1. MnRhO4 [I4_1md, tetragonal]: r²SCAN+U magnetization M 0.3 μB/atom